| compound | space group | theory | result |
|---|---|---|---|
| Ge4SiSe6 | No. 9 | r2SCAN+rVV10 | calculated band gap 1.32 eV |
| stannite-type copper zinc silicon selenide | - | r2SCAN+rVV10 | atomic volume 20.8 Å³/atom |
| NaOCN (sodium cyanate) | No. 160 | GW (G₀W₀@r2SCAN) | calculated band gap 8.28 eV |
| MgSbF5 | No. 15 | r2SCAN meta-GGA | ε∞ (r2SCAN) 2.43 |